First-principles data

Compound	Symmetry	System	Theory	Remark	Result	measured
AgCdAlTe3	Cm, No. 8	(010) surface, 4.4 Å slab	r²SCAN	-	electron affinity 3.14 eV	-
CaAg2Se2	P-3m1, No. 164	-	mBEEF	doubtful: it includes the strain energy of another functional's geometry	formation energy -0.93 eV/atom	-
CaPtO3	P6_322, No. 182	-	SevenNet-0 (machine-learned potential)	-	shear modulus (Hill average) 30.26 GPa; Young's modulus (Hill average) 81.60 GPa; elastic constant C11 119.2 GPa; elastic constant C12 69.94 GPa; elastic constant C13 69.78 GPa; elastic constant C33 155.0 GPa	-
SrSnCdSb2	Cmc2_1, No. 36	-	r²SCAN	-	density 5.978 g/cm³; mean distance to the nearest neighbour 3.032 Å; lattice constant a 4.853 Å; lattice constant b 17.75 Å; lattice constant c 7.251 Å; mean distance from Cd to its 4 nearest neighbours 2.945 Å	-
Sr4CaAl9	R-3m, No. 166	O_i^× defect, 28-atom supercell	r²SCAN	-	largest shift of a host atom 0.244 Å	-
MoSi2-type Au2Al	-	(100) surface, 10.0 Å slab	HSE	-	calculated band gap 0.00 eV	bulk Au2Al (phase not stated): band gap 0 eV (metallic, no gap)
NbCrSi	P-62m, No. 189	-	HSE	-	density of states within about 0.2 eV of the Fermi level 0.353 states/eV per atom	-
Hf2ZrS4Te2	C2/m, No. 12	-	r2SCAN+D3(BJ)	-	volume 26.0 Å³/atom	-
MgCdZnSe3	P6_3mc, No. 186	(10-10) surface, 7.2 Å slab	r2SCAN+D3(BJ)	-	ionization energy 5.94 eV	-
Ga5AlP5As	P1, No. 1	-	optB88-vdW	-	calculated widest gap near the Fermi level 0.644 eV; calculated gap between filled and empty levels 0.644 eV	-
BiF2Cl	Cmcm, No. 63	(001) surface, 7.2 Å slab	vdW-DF3-opt1	-	electron affinity 4.91 eV	-
Np2AsP	P4/mmm	-	GGA-PBEsol	-	net magnetic moment 1.93 μB/atom	-
Ga3Bi	P6_3/mmc, No. 194	-	PBEsol+D3(BJ)	doubtful	density of states within about 0.2 eV of the Fermi level 0.360 states/eV per atom	-
Mg9GaSn2	P4/mmm, No. 123	-	sX-LDA	-	density of states within about 0.4 eV of the Fermi level 0.355 states/eV per atom	-
LaRhNiGa2	P4/nmm	neutral Ga vacancy (5-fold site), 30-atom cell, from the pure elements	BLYP	doubtful: it includes the strain energy of another functional's geometry	formation energy 1.52 eV	-
VMo3Ga2C2	P3m1, No. 156	-	GGA-PBEsol	-	volume 12.6 Å³/atom	-